| Compound | Space group | Functional | Magnetization M [Bohr magnetons per atom] |
|---|---|---|---|
| Ca2Mn2O7 | P-1 | r²SCAN+U | 0.00 |
| Ag2CoCr2S6 | C2/m | r2SCAN meta-GGA | 0.45 |
| La3AgSi2 | Pnma | r2SCAN meta-GGA | 0.31 |
| Ni6InAs | P4/mmm | r2SCAN meta-GGA | 0.04 |
| GaMo4Te4Se4 | F-43m | r2SCAN meta-GGA | 0.08 |
| ZrFe5B2 | Immm | r2SCAN meta-GGA | 1.36 |
| Rb3CuHg2F9 | C2/m | r2SCAN meta-GGA | 0.00 |
| La8Rh3Ir2 | C2/m | r2SCAN meta-GGA | 0.03 |
| Ba3Ir | P63/mcm | r²SCAN+rVV10 | 0.07 |
| Cs2TlMnBr6 | Fm-3m | r²SCAN+U+rVV10 | 0.00 |
| La2Ni3RuSb4 | P-4m2 | r2SCAN meta-GGA | 0.10 |
| Na4CuMo3O12 | P-1 | r²SCAN+U | 0.00 |
| ordered Zr0.5Ti0.5Fe | Fm-3m | r2SCAN meta-GGA | 0.35 |
| Ca2Cu(PO4)2 | C2/m | r2SCAN meta-GGA | 0.00 |
| Tl2NbBr4Cl2 | C2/m | r²SCAN+rVV10 | 0.00 |
| ZrIrP | P-62m | r2SCAN meta-GGA | 0.04 |